Calculated properties

[HSE] wurtzite AlN (P63mc), Ge on Al's site next to Y on Al's site, charge 0, spin 1/2, about C1 symmetry, nucleus: Al with 4 N at 1.87 to 1.90 Å, 3.17 Å from the atom with the most spin (remark: this charge is never the stable one): quadrupole coupling eQVzz/h of ²⁷Al = -1.95 MHz, field-gradient asymmetry η = 0.79, net spin on the atom (in its Voronoi cell) = 0.011 electrons, net s spin on the atom (in its PAW sphere) = 0.002 electrons, net p spin on the atom (in its PAW sphere) = 0.003 electrons, net d spin on the atom (in its PAW sphere) = 0.002 electrons
[r2SCAN on HSE06 geometries] theta-Al2O3 (C2/m), F on O's site next to Mg on Al's site, charge -1, spin 1/2, on the O site with 3 Al at a mean 1.83 Å and the Al site with 6 O at a mean 1.93 Å, about C1 symmetry, nucleus: Al with 3 O at 1.77 to 1.80 Å and 1 F at 1.89 Å, with the most spin (remark: this charge is never the stable one): quadrupole coupling eQVzz/h of ²⁷Al = 9.99 MHz, net spin on the atom (in its Voronoi cell) = 0.303 electrons